Calculated properties

We ran r2SCAN+rVV10 on MnPS3 (space group C2/m) and found that its theoretical minimum direct energy gap is 1.973 eV. Experiment gives MnPS3 (C2/m) a band gap of 3.0 eV (monoclinic).
When KSbTe2 (space group R3m) (on the lattice of RbSbTe2) is calculated with DFT (r2SCAN), the theoretical minimum direct energy gap is 1.423 eV.
We ran r2SCAN+D4 on C₆H₆Ga₂F₂O₄ (space group P-1, triclinic) and found that its theoretical minimum direct energy gap is 3.928 eV.
We ran HSE06+D3 on HfZr₂S₅Te (space group P1, triclinic) (ε_biax = -2% in the (001) plane) and found that its theoretical minimum direct energy gap is 1.700 eV, its hole conductivity effective mass (directional harmonic mean) is 0.354 m_0, its ΔE vs. the undeformed cell is 9.499 meV atom⁻¹ and its avg. in-plane stress (+ = tension) is -3.067 GPa.
When corundum-type Mg₄Ta₂O₉ (ε_biax = +1% in the (11-20) plane) is calculated with DFT-PBEsol, the theoretical minimum direct energy gap is 4.239 eV.
When GaB₂As₃ (space group P6₃mc, hexagonal) (using the AlB₂As₃ cell parameters) is calculated with hybrid DFT (HSE06), the theoretical minimum direct energy gap is 0.963 eV.
When Ca3SiO5 (space group I4/mcm) is calculated with DFT-PBEsol, the theoretical minimum direct energy gap is 4.068 eV.
When 4H-SnS₂ is calculated with DFT (r2SCAN), the theoretical minimum direct energy gap is 1.994 eV. In the lab, SnS2 (CdI2 type, P-3m1) shows a smallest direct gap of 2.88 eV (single crystal, forbidden direct transitions, optical absorption).
We ran DD-RSH-CAM on hawleyite (CdS) (under +2.25% shear between [110] and [001]) and found that its theoretical minimum direct energy gap is 2.551 eV. In experiments on unstrained CdS (sphalerite, F-43m), the band gap is 2.42 eV (298 K).
We ran r2SCAN0 on CuAg₂VS₃Se (space group Cm, monoclinic) and found that its theoretical minimum direct energy gap is 2.843 eV.
We ran DFT (r2SCAN) on LaCdPS (space group R-3m, rhombohedral) and found that its theoretical minimum direct energy gap is 1.065 eV.
We ran HSE06+D3(BJ) on In2AlGaSe6 (space group R3m) (+1.5% uniaxial strain along [11-20], other dimensions held) and found that its theoretical minimum direct energy gap is 1.371 eV.
When Ba3Sn2O7 (space group Cmmm) (-2.4% biaxial strain in the (100) plane) is calculated with DFT (r2SCAN), the theoretical minimum direct energy gap is 2.739 eV.
We ran HSE03 on InGaZnO4 (space group R3m) and found that its theoretical minimum direct energy gap is 2.705 eV. In the lab, InGaZnO4 (R-3m) shows a band gap of 3.5 eV (single crystal).
We ran evGW@r2SCAN on CaPb2Hf3O9 (space group Cmmm) (at 3 GPa) and found that its theoretical minimum direct energy gap is 4.253 eV.
We ran HSE06+D3 on C₁₈H₁₆Cl₂N₄Pd (space group P-1, triclinic) and found that its theoretical minimum direct energy gap is 4.215 eV and its hole conductivity effective mass (directional harmonic mean) is 6.374 m_0.
We ran HSE03 on Ag4InGaB2S8 (space group C2) and found that its theoretical minimum direct energy gap is 2.425 eV.
When CO2 (space group P42/mnm) is calculated with DD-r2SCANH, the theoretical minimum direct energy gap is 12.38 eV.
We ran HSE06+D3 on lithium yttrium bromide (LiYBr₄) (space group P2/m, monoclinic) (ε_[010] = +1%, uniaxial) and found that its theoretical minimum direct energy gap is 4.349 eV, its ΔE vs. the undeformed cell is 0.345 meV atom⁻¹ and its longitudinal stress in uniaxial tension (+) or compression (−) is 0.372 GPa.
When AuAsO4 (space group C2/c) is calculated with OFR2, the theoretical minimum direct energy gap is 2.114 eV.
When lead magnesium zinc sulfide (Pb₂MgZnS₄) (space group Pm, monoclinic) (using the Pb₂MgZnSe₄ cell parameters) is calculated with hybrid DFT (HSE06) (remark: doubtful: a control may not isolate what it is meant to, or may not be quite as described), the theoretical minimum direct energy gap is 2.830 eV and the hole conductivity effective mass (directional harmonic mean) is 1.299 m_0.
We ran GW (G0W0@r2SCAN) on magnesium mercury zinc selenide (MgHg₄Zn₃Se₈) (space group P3m1, trigonal) and found that its theoretical minimum direct energy gap is 0.691 eV.
We ran DD-RSH-CAM on C₄H₄I₂ (space group P-1, triclinic) and found that its theoretical minimum direct energy gap is 5.104 eV.
When Bi₂HfN₂S₂ (space group I4/mmm, tetragonal) is calculated with hybrid DFT (HSE06), the theoretical minimum direct energy gap is 0.538 eV.
We ran r2SCANh+SOC on antiperovskite Ba₃SnO (ε_biax = +1.5% in the (001) plane) and found that its theoretical minimum direct energy gap is 0.433 eV, its ΔE vs. the undeformed cell is 4.369 meV atom⁻¹ and its avg. in-plane stress (+ = tension) is 1.304 GPa.
We ran DFT (r2SCAN) on lead sulfide (PbS) (space group R3m, rhombohedral) and found that its theoretical minimum direct energy gap is 1.967 eV. In experiments on PbS (rocksalt, Fm-3m), the smallest direct gap is 0.41 eV (300 K).
We ran HSE06+D3(BJ) on InSbSSe₂ (space group P3m1, trigonal) (ε_[11-20] = +1%, uniaxial) and found that its theoretical minimum direct energy gap is 0.887 eV, its hole conductivity effective mass (directional harmonic mean) is 0.511 m_0 and its median energy of optical excitations is 3.688 eV.
When HfGeO₄ (space group Pmmn, orthorhombic) is calculated with AM05, the theoretical minimum direct energy gap is 1.133 eV.
When Ca2ZrSnO6 (space group Pmm2) is calculated with evGW@r2SCAN, the theoretical minimum direct energy gap is 5.757 eV.
When potassium thallium chloride (KTlCl₄) (space group I4₁/a, tetragonal) (under biaxial strain of +4.5% in the (100) plane, other dimensions fixed) is calculated with hybrid DFT (HSE06), the theoretical minimum direct energy gap is 3.892 eV, the ΔE vs. the undeformed cell is 6.774 meV atom⁻¹ and the avg. in-plane stress (+ = tension) is 0.733 GPa.
We ran hybrid DFT (HSE06) on SrLaNaSTe₂ (space group Cmcm, orthorhombic) (using the SrLaAgSTe₂ cell parameters) and found that its theoretical minimum direct energy gap is 2.115 eV.
When Zn₃STe₂ (space group C222, orthorhombic) (under biaxial strain of -2.25% in the (001) plane, other dimensions fixed) is calculated with hybrid DFT (HSE06), the theoretical minimum direct energy gap is 1.360 eV, the ΔE vs. the undeformed cell is 11.10 meV atom⁻¹ and the avg. in-plane stress (+ = tension) is -3.366 GPa.